{"compound": "a shorted capacitor of polar (Pca21) Hf0.5Zr0.5O2 (111) between Ir(111) electrodes", "system": "6 cation planes thick, ordered alloy, fcc Ir strained to fit the film, abrupt single-domain model, polarization counted from cubic fluorite, with 1/2 O removed and 1/2 N added for each outermost cation at its top interface, at the bottom electrode", "method": "RPBE on r2SCAN+rVV10 geometries", "remark": "the same calculation in r2SCAN+rVV10 missed its lab check; includes any change in the interface's bonding", "electron barrier change ΔΦn upon polarization switching (away from the electrode minus toward it) [eV]": -0.18}